Relaxed structures from a DFT study of these cases:
- a Ga vacancy with added 3 H near the interface of Al2O3 on GaN(0001)
- a Ga vacancy near the interface of Al2O3 on GaN(0001)

They can include metastable forms and reference structures, such as a clean host or a free molecule. Learned potentials proposed many of the starting structures, and made any amorphous part.

A periodic cell (Al52Ga74H7N75O79, charge +6), relaxed in r2SCAN:
287
Lattice="11.4785 0 0 -0.4415 11.47 0 -0.3313 -0.3754 23.6772" pbc="T T T"
N 7.894 5.49 0.048
N 8.768 2.46 0.105
N 2.552 4.006 0.087
N 0.833 10.074 0.055
N 6.576 0.184 0.248
N 0.366 1.693 0.18
N 10.981 4.788 0.155
N 4.786 6.264 0.158
N 7.015 8.551 0.174
N 1.721 7.069 0.265
N 10.083 7.836 0.305
N 3.98 9.38 0.253
N 9.187 10.893 0.267
Ga 5.199 1.493 0.682
Ga 2.186 2.197 0.693
Ga 7.38 3.735 0.671
Ga 4.339 4.476 0.741
Ga 8.329 0.745 0.847
Ga 10.499 3.006 0.765
Ga 1.258 5.248 0.802
Ga 9.6 6.005 0.816
Ga 6.584 6.75 0.769
Ga 3.527 7.576 0.809
Ga 0.375 8.347 0.849
Ga 2.604 10.638 0.765
Ga 10.993 11.35 0.767
Ga 8.725 9.091 0.888
Ga 5.741 9.844 0.86
N 5.203 1.469 2.671
N 2.125 2.225 2.666
N 10.509 2.992 2.72
N 7.405 3.747 2.673
N 4.322 4.511 2.709
N 1.244 5.281 2.744
N 6.542 6.807 2.733
N 2.558 10.648 2.726
N 10.968 11.401 2.728
N 8.299 0.721 2.776
N 9.623 6.04 2.776
N 3.46 7.582 2.752
N 0.368 8.352 2.803
N 8.74 9.115 2.827
N 5.676 9.886 2.79
Ga 3.448 0.975 3.318
Ga 0.368 1.731 3.325
Ga 5.65 3.242 3.321
Ga 2.566 3.996 3.338
Ga 7.839 5.514 3.334
Ga 4.777 6.29 3.339
Ga 3.892 9.375 3.341
Ga 6.521 0.219 3.362
Ga 8.735 2.512 3.356
Ga 10.96 4.764 3.355
Ga 1.707 7.052 3.357
Ga 10.063 7.825 3.374
Ga 6.962 8.584 3.387
Ga 0.809 10.152 3.37
Ga 9.186 10.924 3.354
N 6.506 0.226 5.328
N 3.42 0.993 5.292
N 0.344 1.748 5.305
N 8.729 2.514 5.332
N 5.633 3.266 5.295
N 2.536 4.018 5.312
N 10.945 4.777 5.327
N 7.827 5.547 5.302
N 4.759 6.325 5.308
N 1.686 7.058 5.322
N 3.862 9.39 5.309
N 9.162 10.947 5.324
N 10.042 7.85 5.41
N 6.939 8.623 5.35
N 0.781 10.166 5.371
Ga 0.388 8.34 5.832
Ga 11.35 -0.002 5.901
Ga 8.263 0.74 5.943
Ga 5.176 1.5 5.927
Ga 2.099 2.249 5.949
Ga 7.385 3.773 5.929
Ga 4.304 4.54 5.901
Ga 1.223 5.283 5.95
Ga 9.586 6.002 5.876
Ga 6.518 6.824 5.925
Ga 3.448 7.603 5.918
Ga 8.684 9.187 5.879
Ga 5.612 9.918 5.931
Ga 2.585 10.692 5.89
Ga 10.495 3.002 5.951
N 11.353 -0.013 7.932
N 8.259 0.723 7.929
N 5.134 1.506 7.892
N 2.067 2.26 7.936
N 10.487 3.008 7.94
N 7.381 3.8 7.901
N 4.278 4.572 7.859
N 1.183 5.315 7.943
N 9.581 6.061 7.896
N 6.526 6.862 7.895
N 3.415 7.633 7.887
N 0.356 8.358 7.896
N 8.702 9.197 7.913
N 5.577 9.938 7.907
N 2.533 10.701 7.907
Ga 10.017 7.871 7.996
Ga 0.765 10.17 8.13
Ga 6.91 8.666 8.449
Ga 6.461 0.261 8.519
Ga 8.698 2.518 8.501
Ga 5.591 3.294 8.464
Ga 2.542 4.046 8.519
Ga 10.888 4.8 8.542
Ga 7.817 5.578 8.53
Ga 4.746 6.346 8.464
Ga 1.687 7.084 8.509
Ga 3.82 9.407 8.526
Ga 3.39 1.01 8.57
Ga 0.329 1.751 8.598
Ga 9.165 10.971 8.563
N 5.548 3.313 10.4
N 4.764 6.38 10.399
N 10.368 8.32 10.433
N 6.85 8.727 10.408
N 6.397 0.307 10.49
N 8.678 2.547 10.462
N 2.542 4.079 10.493
N 10.837 4.786 10.543
N 7.799 5.593 10.516
N 1.755 7.049 10.497
N 3.711 9.446 10.514
N 3.309 1.003 10.555
N 0.315 1.725 10.616
N 9.205 11.052 10.582
H 1.139 7.766 10.857
Ga 7.276 3.763 11.013
Ga 1.175 5.291 11.04
Ga 5.479 10.005 11.049
Ga 10.425 2.967 11.119
Ga 4.32 4.627 11.062
Ga 6.475 6.895 11.063
Ga 3.504 7.623 11.125
Ga 8.133 0.852 11.158
Ga 5.073 1.607 11.164
Ga 2.078 2.348 11.204
N 10.474 7.56 11.223
Ga 8.284 9.573 11.166
O 0.705 10.244 11.312
Ga 2.594 10.767 11.33
Ga 11.252 0.146 11.546
Ga 9.402 5.58 11.514
H 0.602 9.576 12.021
H 8.191 0.573 12.675
O 7.252 3.43 12.837
O 0.914 5.227 12.848
O 6.565 7.349 12.82
O 8.801 8.988 12.821
O 4.744 1.969 12.941
O 4.682 4.776 12.908
O 3.85 7.518 12.926
O 5.374 9.983 12.896
O 1.752 2.677 13.013
O 10.281 3.1 13.047
O 8.966 6.03 13.21
O 2.606 10.943 13.239
O -0.013 0.199 13.512
H 9.027 9.678 13.493
Al 5.553 3.335 13.745
Al 8.08 7.555 13.73
Al 0.359 3.771 13.805
O 0.257 8.039 13.82
Al 8.599 2.928 13.915
Al 5.303 8.308 13.854
Al 3.981 6.048 13.952
Al 4.254 10.811 14.005
Al 0.824 6.448 14.12
Al 1.647 -0.169 14.323
Al 2.74 2.639 14.493
O 8.617 1.265 14.66
O 2.429 6.122 14.829
Al 10.187 0.426 14.89
O -0.377 5.283 14.907
O 6.945 8.511 14.88
O 4.135 3.62 15.047
O 4.323 9.385 15.028
O 5.254 0.579 15.109
O 6.69 2.902 15.149
Al 9.271 5.7 15.073
O 5.089 6.798 15.058
O 9.404 7.554 15.085
Al 10.778 8.838 15.073
O 9.413 10.143 15.069
O 8.992 3.954 15.239
O 1.269 3.35 15.335
O 2.297 1.111 15.363
Al 6.961 1.102 15.524
O 0.751 10.079 15.468
O 7.493 5.822 15.73
Al 7.946 9.52 15.954
Al 6.476 7.209 16.179
O 10.868 1.298 16.26
O 7.075 10.954 16.343
Al 7.466 4.073 16.352
Al 1.04 2.006 16.629
Al 2.448 6.432 16.587
Al -0.16 4.961 16.688
Al 4.107 9.115 16.729
Al 4.658 0.872 16.785
Al 4.389 3.946 16.797
O 2.584 8.201 16.802
O -0.534 8.579 16.866
Al 1.118 9.218 16.991
O 9.694 5.767 17.134
O 0.837 6.248 17.077
O 6.302 1.429 17.231
O 7.983 8.249 17.169
O 3.827 2.341 17.348
O 5.989 4.404 17.428
Al 9.591 7.548 17.371
O 5.339 7.978 17.372
O -0.025 3.394 17.489
O 3.333 5.202 17.472
O 3.987 10.733 17.497
Al 9.928 2.233 17.665
O 8.623 3.481 17.691
Al 7.314 0.241 17.959
O 8.884 0.879 18.213
O 1.57 1.358 18.223
O 1.582 9.809 18.579
Al 9.084 4.864 18.706
Al 3.325 2.312 19.098
Al 5.134 7.648 19.112
O 9.959 7.56 19.115
O 5.983 10.828 19.196
Al 1.568 -0.065 19.31
O 2.129 3.678 19.336
Al 5.918 4.603 19.277
O 10.593 2.111 19.388
Al 0.322 3.409 19.437
O 10.747 4.947 19.419
Al 2.968 5.301 19.412
O 3.827 8.821 19.405
O 8.659 10.136 19.44
Al 4.18 10.65 19.432
O -0.592 10.916 19.412
O 4.699 5.992 19.47
O 1.744 6.657 19.519
Al 9.894 0.454 19.627
O 3.477 0.572 19.633
O 4.813 3.257 19.696
O 7.616 5.085 19.667
Al 2.058 8.427 19.768
Al 10.205 9.269 19.759
Al -0.093 6.652 19.869
O 6.578 8.074 19.938
Al 7.091 9.698 19.92
O 0.287 8.535 20.363
O 1.69 -0.301 21.191
O 9.284 0.634 21.341
O 6.766 2.097 21.305
O 0.541 3.573 21.321
O 3.079 5.107 21.314
O 4.108 10.635 21.36
O 3.412 2.28 21.526
O 5.858 4.763 21.497
Al 5.272 2.931 21.578
O 9.013 3.836 21.573
O 10.807 6.272 21.566
O 2.263 8.629 21.562
O 9.85 9.204 21.619
Al 3.261 0.457 21.712
Al 7.648 5.095 21.684
O 8.047 6.872 21.72
O 7.143 9.787 21.682
O 4.914 7.63 21.753
Al 8.367 2.129 21.899
Al 2.249 3.632 21.889
Al 6.688 8.045 21.915
Al 0.747 9.565 21.862
Al 10.64 4.492 21.967
Al 4.518 5.888 21.971
Al 3.846 9.031 22.099
Al 8.689 10.499 22.131
Al 9.643 7.472 22.162
H 0.015 1.308 22.835
H 6.271 -0.235 22.904
H 1.385 6.721 22.922
N 5.287 2.868 23.637
N 3.138 0.515 23.668

A periodic cell (Al52Ga74H7N75O79, charge +6), relaxed in r2SCAN:
287
Lattice="11.4785 0 0 -0.4415 11.47 0 -0.3313 -0.3754 23.6772" pbc="T T T"
N 7.895 5.489 0.048
N 8.769 2.458 0.103
N 2.553 4.005 0.087
N 0.832 10.074 0.055
N 6.576 0.183 0.247
N 0.367 1.692 0.179
N 10.982 4.787 0.152
N 4.787 6.262 0.158
N 7.015 8.55 0.175
N 1.722 7.068 0.266
N 10.083 7.835 0.306
N 3.98 9.38 0.252
N 9.187 10.892 0.266
Ga 5.2 1.492 0.682
Ga 2.187 2.196 0.693
Ga 7.381 3.733 0.669
Ga 4.341 4.474 0.742
Ga 8.33 0.744 0.845
Ga 10.5 3.006 0.762
Ga 1.259 5.247 0.799
Ga 9.602 6.004 0.814
Ga 6.585 6.748 0.767
Ga 3.529 7.575 0.808
Ga 0.376 8.346 0.849
Ga 2.603 10.637 0.763
Ga 10.993 11.35 0.766
Ga 8.725 9.09 0.888
Ga 5.741 9.844 0.858
N 5.207 1.467 2.672
N 2.128 2.223 2.666
N 10.513 2.989 2.717
N 7.409 3.743 2.672
N 4.325 4.508 2.71
N 1.248 5.277 2.741
N 6.546 6.805 2.732
N 2.562 10.647 2.724
N 10.971 11.4 2.726
N 8.301 0.72 2.775
N 9.626 6.037 2.778
N 3.466 7.58 2.751
N 0.371 8.35 2.806
N 8.744 9.113 2.829
N 5.679 9.884 2.789
Ga 3.452 0.973 3.318
Ga 0.372 1.729 3.324
Ga 5.654 3.24 3.321
Ga 2.57 3.993 3.338
Ga 7.84 5.511 3.332
Ga 4.782 6.287 3.339
Ga 3.896 9.373 3.34
Ga 6.525 0.217 3.363
Ga 8.739 2.51 3.356
Ga 10.965 4.76 3.352
Ga 1.713 7.047 3.352
Ga 10.066 7.822 3.373
Ga 6.963 8.581 3.384
Ga 0.814 10.153 3.366
Ga 9.19 10.924 3.351
N 6.512 0.224 5.331
N 3.427 0.992 5.293
N 0.351 1.744 5.305
N 8.735 2.512 5.333
N 5.639 3.263 5.297
N 2.543 4.014 5.312
N 10.953 4.769 5.322
N 7.829 5.542 5.299
N 4.768 6.322 5.309
N 1.698 7.051 5.315
N 6.942 8.62 5.347
N 3.868 9.388 5.309
N 9.168 10.948 5.321
N 10.048 7.846 5.423
N 0.789 10.168 5.366
Ga 0.406 8.339 5.815
Ga 11.355 -0.004 5.901
Ga 8.269 0.738 5.947
Ga 5.182 1.497 5.929
Ga 7.39 3.769 5.933
Ga 4.311 4.538 5.902
Ga 1.23 5.279 5.948
Ga 9.59 5.985 5.869
Ga 6.526 6.822 5.928
Ga 3.458 7.6 5.917
Ga 8.682 9.191 5.871
Ga 5.618 9.916 5.934
Ga 2.593 10.692 5.889
Ga 2.105 2.246 5.95
Ga 10.502 2.995 5.953
N 11.36 -0.02 7.935
N 8.27 0.716 7.934
N 5.142 1.505 7.895
N 2.074 2.258 7.94
N 10.495 3 7.942
N 7.391 3.797 7.905
N 4.286 4.571 7.861
N 1.19 5.311 7.942
N 9.59 6.049 7.884
N 6.539 6.862 7.9
N 3.427 7.631 7.886
Ga 10.029 7.863 7.921
N 0.375 8.352 7.867
N 8.71 9.194 7.905
N 5.589 9.935 7.91
N 2.542 10.7 7.906
Ga 0.775 10.163 8.12
Ga 6.47 0.26 8.522
Ga 8.706 2.512 8.507
Ga 5.599 3.293 8.468
Ga 2.55 4.044 8.52
Ga 10.894 4.793 8.541
Ga 7.83 5.576 8.534
Ga 4.759 6.345 8.465
Ga 1.698 7.081 8.499
Ga 6.924 8.667 8.458
Ga 3.83 9.407 8.527
Ga 3.397 1.009 8.574
Ga 0.337 1.744 8.604
Ga 9.174 10.96 8.57
N 10.445 8.321 10.271
N 5.556 3.318 10.403
N 4.78 6.382 10.4
N 6.87 8.737 10.424
N 6.404 0.311 10.491
N 8.684 2.532 10.469
N 2.549 4.082 10.496
N 10.842 4.77 10.54
N 7.813 5.59 10.523
N 1.767 7.051 10.491
N 3.725 9.451 10.513
N 3.315 1.006 10.56
N 0.323 1.714 10.626
N 9.221 11.024 10.597
H 1.161 7.776 10.851
Ga 7.287 3.756 11.018
Ga 1.177 5.292 11.031
N 10.469 7.505 11.011
Ga 10.431 2.958 11.123
Ga 4.327 4.631 11.065
Ga 6.491 6.898 11.067
Ga 3.52 7.627 11.116
Ga 5.497 10.01 11.053
Ga 8.143 0.831 11.166
Ga 5.082 1.61 11.165
Ga 2.082 2.352 11.211
Ga 8.34 9.523 11.187
O 0.716 10.233 11.324
Ga 2.604 10.769 11.333
Ga 9.414 5.575 11.529
Ga 11.259 0.138 11.564
H 0.629 9.572 12.042
H 8.197 0.557 12.681
O 8.994 8.769 12.737
O 7.252 3.435 12.844
O 0.88 5.267 12.837
O 6.585 7.377 12.819
O 4.748 1.98 12.938
O 4.673 4.793 12.914
O 3.859 7.538 12.918
H 9.96 8.639 12.88
O 5.378 9.997 12.9
O 1.747 2.714 13.015
O 10.281 3.111 13.05
O 8.977 6.001 13.233
O 2.603 10.947 13.245
O -0.016 0.186 13.523
Al 5.545 3.347 13.748
O 0.11 8.085 13.746
Al 0.352 3.8 13.804
Al 8.09 7.534 13.754
Al 8.601 2.93 13.919
Al 3.964 6.073 13.949
Al 5.313 8.321 13.854
Al 4.252 10.82 14.008
Al 0.768 6.502 14.092
Al 1.64 -0.171 14.331
Al 2.72 2.656 14.503
O 8.6 1.266 14.662
O 2.388 6.194 14.803
Al 10.164 0.408 14.899
O -0.381 5.306 14.907
O 6.957 8.517 14.873
O 4.118 3.635 15.047
O 4.326 9.391 15.028
O 5.234 0.593 15.113
Al 9.268 5.689 15.097
O 5.085 6.809 15.055
O 9.406 7.543 15.125
Al 10.743 8.888 15.126
O 6.673 2.911 15.156
O 9.429 10.161 15.193
O 1.255 3.377 15.343
O 8.992 3.943 15.255
O 2.269 1.125 15.362
Al 6.946 1.107 15.525
O 0.771 10.054 15.467
O 7.486 5.82 15.729
Al 7.939 9.536 15.959
Al 6.478 7.218 16.183
O 10.854 1.315 16.251
O 7.033 10.952 16.343
Al 7.457 4.07 16.36
Al 1.023 2.012 16.63
Al 2.437 6.441 16.577
Al -0.151 4.957 16.683
Al 4.11 9.121 16.729
Al 4.652 0.878 16.793
Al 4.384 3.952 16.796
O 2.588 8.204 16.81
O -0.517 8.566 16.894
Al 1.127 9.217 17.007
O 9.693 5.757 17.138
O 0.835 6.245 17.089
O 6.293 1.44 17.236
O 7.968 8.248 17.17
O 3.818 2.348 17.347
O 5.982 4.409 17.433
Al 9.58 7.543 17.363
O 5.335 7.98 17.373
O -0.033 3.396 17.496
O 3.328 5.212 17.458
O 3.982 10.736 17.5
Al 9.917 2.231 17.662
O 8.61 3.478 17.701
Al 7.301 0.244 17.957
O 8.877 0.871 18.206
O 1.56 1.36 18.222
O 1.59 9.816 18.588
Al 9.082 4.861 18.711
Al 3.322 2.316 19.1
Al 5.129 7.648 19.112
O 9.946 7.553 19.114
O 5.976 10.83 19.199
Al 1.561 -0.06 19.313
O 2.126 3.682 19.332
Al 5.915 4.604 19.281
O 10.583 2.107 19.386
Al 0.317 3.404 19.436
O 10.742 4.942 19.43
Al 2.961 5.305 19.409
O 3.825 8.82 19.413
O 8.655 10.133 19.443
Al 4.173 10.651 19.434
O -0.596 10.913 19.406
O 4.693 5.992 19.468
O 1.74 6.659 19.522
Al 9.888 0.449 19.622
O 3.471 0.576 19.633
O 4.812 3.256 19.697
O 7.612 5.087 19.67
Al 2.056 8.427 19.772
Al 10.2 9.265 19.751
Al -0.099 6.651 19.865
O 6.572 8.073 19.94
Al 7.085 9.697 19.92
O 0.283 8.533 20.354
O 1.681 -0.297 21.192
O 9.282 0.632 21.338
O 6.766 2.098 21.305
O 0.54 3.567 21.321
O 3.075 5.108 21.313
O 4.1 10.637 21.361
O 3.409 2.281 21.527
O 5.855 4.763 21.497
Al 5.271 2.93 21.579
O 9.011 3.836 21.573
O 10.809 6.275 21.567
O 2.253 8.632 21.566
O 9.857 9.206 21.62
Al 3.254 0.458 21.713
Al 7.647 5.095 21.682
O 8.047 6.873 21.721
O 7.144 9.784 21.682
O 4.91 7.63 21.755
Al 8.368 2.128 21.897
Al 2.248 3.632 21.889
Al 6.686 8.044 21.915
Al 0.733 9.566 21.859
Al 10.64 4.492 21.962
Al 4.515 5.888 21.971
Al 3.84 9.031 22.097
Al 8.69 10.498 22.129
Al 9.644 7.472 22.162
H 0.017 1.307 22.834
H 6.271 -0.235 22.903
H 1.385 6.722 22.923
N 5.287 2.867 23.637
N 3.137 0.515 23.668

A periodic cell (Al52Ga74H7N75O79, charge +6), relaxed in r2SCAN:
287
Lattice="11.4785 0 0 -0.4415 11.47 0 -0.3313 -0.3754 23.6772" pbc="T T T"
N 0.834 10.07 0.047
N 8.767 2.458 0.109
N 2.548 4.011 0.083
N 7.892 5.489 0.051
N 0.365 1.693 0.184
N 10.978 4.784 0.174
N 4.777 6.269 0.161
N 7.011 8.553 0.175
N 3.973 9.379 0.246
N 6.572 0.184 0.255
N 1.717 7.068 0.269
N 10.075 7.835 0.309
N 9.186 10.893 0.269
Ga 5.195 1.494 0.693
Ga 2.183 2.2 0.705
Ga 7.378 3.735 0.684
Ga 10.497 3 0.786
Ga 4.335 4.479 0.75
Ga 1.258 5.252 0.821
Ga 9.596 6.008 0.835
Ga 6.579 6.753 0.778
Ga 3.517 7.58 0.828
Ga 2.601 10.641 0.774
Ga 10.993 11.349 0.775
Ga 8.328 0.742 0.86
Ga 0.37 8.346 0.856
Ga 8.722 9.093 0.903
Ga 5.733 9.844 0.869
N 5.194 1.472 2.675
N 2.12 2.229 2.674
N 10.507 2.993 2.732
N 7.401 3.751 2.678
N 4.315 4.516 2.71
N 6.536 6.811 2.738
N 2.552 10.652 2.722
N 10.965 11.402 2.727
N 8.299 0.721 2.784
N 1.24 5.292 2.756
N 9.619 6.047 2.786
N 3.449 7.59 2.767
N 0.362 8.356 2.796
N 8.739 9.118 2.836
N 5.666 9.886 2.795
Ga 3.438 0.971 3.338
Ga 0.364 1.726 3.346
Ga 5.641 3.246 3.328
Ga 7.836 5.521 3.348
Ga 6.517 0.221 3.366
Ga 8.73 2.514 3.365
Ga 2.558 4.002 3.35
Ga 10.956 4.77 3.37
Ga 4.768 6.297 3.35
Ga 1.69 7.069 3.388
Ga 10.069 7.833 3.403
Ga 6.959 8.59 3.399
Ga 3.878 9.385 3.367
Ga 0.804 10.151 3.386
Ga 9.191 10.926 3.379
N 6.502 0.232 5.324
N 3.406 0.986 5.308
N 0.336 1.743 5.32
N 8.722 2.521 5.334
N 5.622 3.272 5.296
N 2.526 4.032 5.317
N 10.939 4.788 5.334
N 7.826 5.556 5.311
N 4.748 6.332 5.314
N 3.843 9.406 5.331
N 0.773 10.168 5.349
N 9.17 10.948 5.344
N 1.662 7.086 5.353
N 10.054 7.861 5.424
N 6.937 8.632 5.358
Ga 8.261 0.741 5.939
Ga 5.165 1.499 5.923
Ga 7.376 3.779 5.929
Ga 4.294 4.546 5.909
Ga 9.588 6.022 5.897
Ga 6.51 6.833 5.926
Ga 3.433 7.613 5.932
Ga 0.385 8.39 5.932
Ga 8.691 9.181 5.898
Ga 5.602 9.928 5.933
Ga 11.375 -0.023 5.957
Ga 2.092 2.259 5.953
Ga 10.492 3.01 5.95
Ga 1.214 5.302 5.963
Ga 2.534 10.689 5.957
N 11.359 -0.012 7.944
N 8.244 0.735 7.923
N 5.13 1.51 7.883
N 2.064 2.283 7.935
N 10.475 3.038 7.935
N 7.365 3.804 7.898
N 4.269 4.577 7.869
N 9.576 6.069 7.913
N 6.515 6.869 7.892
N 3.403 7.636 7.899
N 8.698 9.191 7.931
N 5.575 9.952 7.907
N 2.487 10.7 7.944
N 1.176 5.335 7.955
N 0.345 8.411 7.996
Ga 10.024 7.876 8.083
Ga 6.9 8.673 8.442
Ga 6.452 0.273 8.524
Ga 8.692 2.529 8.486
Ga 5.577 3.291 8.461
Ga 2.527 4.066 8.533
Ga 7.804 5.58 8.513
Ga 4.737 6.353 8.46
Ga 1.673 7.1 8.542
Ga 3.81 9.422 8.509
Ga 9.16 10.983 8.525
Ga 3.384 1.014 8.55
Ga 0.314 1.767 8.563
Ga 10.893 4.818 8.559
Ga 0.744 10.213 8.573
N 8.676 2.555 10.445
N 5.534 3.297 10.404
N 4.769 6.374 10.396
N 6.836 8.727 10.403
N 6.394 0.328 10.511
N 3.325 1.021 10.53
N 2.531 4.1 10.518
N 7.766 5.575 10.502
N 1.777 7.044 10.54
N 3.731 9.445 10.492
N 9.199 11.033 10.53
N 0.294 1.768 10.562
N 10.856 4.821 10.584
O 0.74 10.385 10.605
N 10.23 7.864 10.665
H 1.193 7.802 10.872
Ga 7.262 3.742 10.999
Ga 4.321 4.623 11.044
Ga 5.473 10.02 11.041
Ga 8.157 0.846 11.134
Ga 2.062 2.337 11.142
Ga 10.418 2.97 11.107
Ga 6.472 6.899 11.051
Ga 3.529 7.635 11.107
Ga 8.293 9.559 11.116
Ga 5.035 1.609 11.179
Ga 1.188 5.311 11.151
Ga 2.508 10.742 11.183
Ga -0.144 0.076 11.337
Ga 9.378 5.597 11.445
N 10.914 8.256 11.433
H 8.249 0.575 12.65
O 7.223 3.329 12.815
O 6.602 7.37 12.808
O 8.818 9.026 12.806
O 4.785 4.779 12.881
O 3.912 7.551 12.908
O 5.39 10.005 12.896
O 4.57 2.02 12.978
O 1.719 2.544 12.96
O 10.272 2.984 13.04
O 0.965 5.149 12.972
O 2.546 10.834 13.141
O 8.985 6.057 13.151
O -0.001 0.095 13.42
H 9.03 9.737 13.446
Al 5.552 3.316 13.747
Al 8.12 7.588 13.697
Al 0.374 3.612 13.771
Al 5.356 8.346 13.838
Al 8.59 2.842 13.871
Al 4.128 6.068 13.886
H 1.276 8.327 13.897
Al 4.197 10.782 13.96
O 0.458 7.838 14.075
Al 1.631 -0.194 14.241
Al 2.861 2.537 14.342
Al 0.915 6.128 14.491
O 8.604 1.203 14.661
Al 10.213 0.414 14.817
O 2.652 6.062 14.801
O 10.995 5.035 14.885
O 7.006 8.537 14.865
O 4.161 3.589 15.032
Al 9.248 5.639 14.986
O 5.175 6.831 15.038
O 9.498 7.514 15.022
O 4.308 9.372 15.011
O 5.231 0.543 15.071
O 6.656 2.851 15.146
O 9.448 10.136 15.115
O 8.889 3.915 15.176
Al 10.767 8.823 15.155
O 2.37 1.029 15.293
O 1.374 3.275 15.264
O 0.766 10.011 15.402
Al 6.934 1.065 15.51
O 7.534 5.825 15.748
Al 7.957 9.552 15.964
O 10.905 1.312 16.175
Al 6.532 7.228 16.169
Al 7.446 4.044 16.325
O 7.037 10.937 16.359
O 0.879 6.24 16.479
Al 2.592 6.438 16.529
Al 1.11 1.988 16.566
Al 4.618 0.858 16.745
Al -0.203 4.927 16.678
Al 4.142 9.123 16.721
Al 4.371 3.912 16.771
O 2.615 8.193 16.805
O -0.499 8.557 16.922
Al 1.153 9.222 16.983
O 8.02 8.241 17.134
O 6.264 1.412 17.213
O 9.739 5.774 17.159
O 3.801 2.324 17.347
O 5.974 4.385 17.404
Al 9.6 7.536 17.412
O 5.369 7.98 17.36
O 0.031 3.385 17.461
O 3.304 5.168 17.479
O 3.973 10.726 17.487
Al 9.963 2.21 17.615
O 8.659 3.474 17.648
Al 7.3 0.259 17.96
O 8.894 0.873 18.173
O 1.549 1.3 18.162
O 1.581 9.801 18.574
Al 9.09 4.833 18.705
Al 3.361 2.312 19.116
Al 5.144 7.649 19.106
O 9.941 7.555 19.146
O 5.974 10.84 19.197
Al 1.564 -0.069 19.3
O 2.136 3.654 19.338
Al 5.919 4.603 19.254
O 10.598 2.108 19.354
Al 0.331 3.398 19.432
O 10.78 4.953 19.375
Al 2.965 5.29 19.399
O 4.694 5.991 19.436
O 1.688 6.646 19.374
O 3.824 8.81 19.379
O 8.651 10.136 19.419
Al 4.171 10.648 19.427
O -0.596 10.91 19.425
Al 9.888 0.453 19.611
O 3.469 0.572 19.624
O 7.617 5.068 19.646
O 4.828 3.259 19.692
Al 2.054 8.413 19.742
Al 10.194 9.272 19.779
Al -0.119 6.653 19.906
O 6.585 8.084 19.927
Al 7.084 9.712 19.925
O 0.285 8.519 20.37
O 1.702 -0.32 21.181
O 9.279 0.633 21.326
O 6.771 2.105 21.3
O 0.534 3.577 21.314
O 3.056 5.135 21.292
O 4.095 10.624 21.348
O 3.412 2.287 21.511
O 5.847 4.771 21.494
O 2.273 8.587 21.536
Al 5.281 2.937 21.593
O 9.015 3.836 21.566
O 10.788 6.254 21.575
O 9.824 9.193 21.614
Al 3.258 0.457 21.719
Al 7.64 5.09 21.702
O 8.036 6.866 21.713
O 4.917 7.628 21.737
O 7.136 9.793 21.682
Al 8.368 2.126 21.907
Al 2.246 3.639 21.889
Al 6.687 8.048 21.921
Al 0.772 9.55 21.867
Al 10.636 4.476 22
Al 4.508 5.893 21.981
Al 3.844 9.022 22.098
Al 8.684 10.502 22.138
Al 9.626 7.467 22.174
H 0.012 1.31 22.839
H 6.27 -0.235 22.911
H 1.389 6.716 22.926
N 5.284 2.871 23.637
N 3.134 0.519 23.664
